compound  space group  system  method  m_Pt at the TS [μ_B]  transition-state relaxation volume [Å³]  minimum Pt-Si distance at the transition state [angstrom]  minimum Pt-Ti distance at the transition state [angstrom]
TiSi2  No. 70  Pt_i diffusion, c > b > a  r2SCAN  0.0  25.7  2.24  2.54